Computed values

With r²SCAN, we obtain for Si/NiSi(010), MnP-type substrate, one adsorbed Si atom per cell (periodic surface cell of 114 Å²) an average Ni–Si bond length between deposited atoms and the substrate of 2.61 angstrom and a mean distance between added Si atoms and their bonded Si neighbors in the substrate of 2.45 angstrom.